crystal; space group; case; functional; rigidity modulus [GPa]; E-modulus [GPa]
MoOs2Zn; Fm-3m; no spin; DFT (PBE); 104; 278